Formula; Space group; Case; Functional; BEEF-vdW formation energy [eV/atom]; BEEF-vdW ensemble spread in E_form [eV/atom]; Uncertainty in the energy above the competing-phase mixture [meV atom⁻¹]; Share of ensemble functionals that energetically favor it over the mixture of competing phases [%]
rhombohedral SrSc3S4; No. 166; compare: mixture; BEEF-vdW; -1.913; 0.194; 19; 0.00